* GaSb/Ga<sub>0.6875</sub>In<sub>0.3125</sub>Sb heterojunction, strained to GaSb (001): HSE06+SOC electron barrier from the first layer into the second -0.116 eV, hole barrier from the first layer into the second -0.122 eV, theoretical first layer's gap 0.589 eV, theoretical second layer's gap 0.351 eV
* In0.6875Ga0.3125P/In0.9375Ga0.0625P on InP(001): HSE06+SOC electron barrier from the first layer into the second -0.075 eV, hole barrier from the first layer into the second 0.110 eV, theoretical first layer's gap 1.329 eV, theoretical second layer's gap 1.365 eV